Calculated properties

We ran r2SCAN meta-GGA on an O vacancy with added 2 H near the interface of SiO2 on Si(001) (model 2) (0.8 Å deep in Si, measured from interface 1) (remark: one site in one model; shallow levels aren't counted) and found that its stable charge state throughout the Si band gap is 0.00 e.